Simulation summary

Task: estimate the TASK result for an O monovacancy near the interface of HfO2-capped, Ga-terminated GaAs(001) (0.4 Å into the amorphous HfO2 from interface 2, the lower cation-terminated (001) face of GaAs against HfO2, at a site bonded to 2 Ga + 1 Hf) (remark: one site in one model; shallow levels aren't counted).
Answer: stable charge state q for EF anywhere in the GaAs band gap 0.00 e

Q: What does r²SCAN give for an As dangling bond (backed by two Ga and one Al) with added NH2 near the interface of Al2O3 on As-terminated GaAs(001) (1.0 Å into the GaAs from interface 2, the lower As-terminated (001) face of GaAs against Al2O3) (remark: one site in one model; shallow levels aren't counted; a lower structure may be missing; the passivant also bonds to other atoms)?
A: The stable charge state q for EF anywhere in the GaAs band gap is 0.00 e.